Crystal, Space group, Functional, Average electron effective mass [mₑ]
Ag3Au3TaNbS8, C222, r²SCAN-L, 0.38
Mg5HgO6, P2/m, PBEsol, 0.29
Mg3Te2S, Cm, r²SCAN+D3(BJ), 0.27
Na2Sb2STe2Se, P1, HSE06, 0.17